{"compound": "gaseous Hf(CH2Ph)Cl3", "system": "name: (benzyl)trichlorohafnium", "method": "ωB97X-D3(BJ)", "largest angle subtended at Hf by two Cl atoms [deg]": 111}